Computed values

r2SCAN-D4/SMD//B3LYP-D4 with no outer waters and a literature proton hydration energy predicts that the acid–base equilibrium [V(H2O)6]³⁺ ⇌ H⁺ + [V(OH)(H2O)5]²⁺ in aqueous medium (remark: the same calculation in ωB97M-V/SMD missed its lab check; the method's mean absolute error on like measurements is 4.0 log units) has an acid ionization constant (pK_a) at 25 °C of -7.9.
optB88-vdW//rev-vdW-DF2 predicts that the elementary step Ti(N(CH3)2)(NH2)* → Ti(NH2)* + N(CH3)2* over N–Ti-terminated TiN(100) (remark: this method puts whole depositions too far uphill) has an energy of reaction with all species adsorbed separately of 1.72 eV.
transition-state theory on r2SCAN+rVV10 gives the ligand transfer O* + BBr3 → O-BBr2* + Br*, which hands Br to a top In atom (originally bonded to 5 O) on clean In2O3(111) surface of the bixbyite phase (1.78 nm^2 surface supercell) (remark: not checked against measurements; a higher saddle may lie on the way; the barrier may be largely the molecule's release from another site; the ligand ends on another atom; the saddle covers only a later part of the step) a base-10 logarithm of the forward rate constant in s⁻¹ at 150 °C, with the adsorbed state as the initial state of 0.9, a base-10 logarithm of the forward rate constant in s⁻¹ at 250 °C, with the adsorbed state as the initial state of 3.3 and a base-10 logarithm of the forward rate constant in s⁻¹ at 350 °C, with the adsorbed state as the initial state of 4.9.
a collision-limit estimate on CCSD(T)//PBE0-D3(BJ) gives the gas-phase reaction GeH3(OH) → GeH3 + OH (remark: not checked against measurements) a log10(k∞,max/s⁻¹) at 200 °C of -28.6, a log10(k∞,max/s⁻¹) at 300 °C of -20.6 and a log10(k∞,max/s⁻¹) at 400 °C of -15.0.